Simulation summary

Compound & System & Theory & Remark & Result \\
\hline
Mo(CH2CHCH2)Cp(CO)2 adsorbed on Mo(110) precovered with 1.7 CH2CHCH2 per nm² & 1.75 nm² cell & rev-vdW-DF2 & an adsorbed state may be short-lived & shortest bond from adsorbate Mo to surface Mo 2.65 angstrom; shortest adsorbate-to-substrate C–Mo bond distance 2.14 angstrom; shortest adsorbate-to-substrate H–Mo bond distance 2.08 angstrom; shortest adsorbate-to-substrate O–Mo bond distance 2.10 angstrom; C–H bond length in the adsorbate 1.14 angstrom; r$_{max}$(Mo–C), adsorbate-internal bonds 2.48 angstrom \\
Mo(cyclo[CCHCHCHCH]) adsorbed on Mo/N-terminated β-Mo2N(001) & - & rev-vdW-DF2 & - & shortest bond from adsorbate Mo to surface Mo 2.55 angstrom; shortest adsorbate-to-substrate C–Mo bond distance 2.15 angstrom; r$_{max}$(Mo–C), adsorbate-internal bonds 2.40 angstrom; maximum C–C bond distance in the adsorbate 1.46 angstrom \\